Calculated properties

According to r²SCAN ΔSCF on HSE06 geometries, the mean line of the regular In atoms inside the amorphous InGaZnO4 in a stack of amorphous SiO2 on amorphous InGaZnO4 (model 2) (remark: one small model of the interface) has an In 3d BE shift with respect to InCl₃ vapour (energy zero: a-InGaZnO₄ valence band maximum for the solid, vacuum level for the vapour) of -10.19 eV.
According to HSE06 ΔSCF, the mean line of the regular In atoms inside the bixbyite In2O3 in a stack of amorphous Al₂O₃ layer on a bixbyite-structured In₂O₃(001) substrate (remark: one small model of the interface) has a difference of the In 3d binding energy from that of gaseous InCl3 (the solid's counted from the valence band maximum of bixbyite In2O3, and the gas's from the vacuum level) of -11.67 eV.
According to HSE06 ΔSCF, the mean line of the regular In atoms inside the amorphous InGaZn4O7 in a stack of amorphous Al₂O₃ on an amorphous InGaZn₄O₇ substrate (remark: one small model of the interface) has an In 3d BE shift with respect to InCl₃ vapour (energy zero: a-InGaZn₄O₇ valence band maximum for the solid, vacuum level for the vapour) of -10.81 eV.